(110) TbBS3 surface (Pna21, #33) by DFT (r2SCAN) => E_surf 0.58 J/m2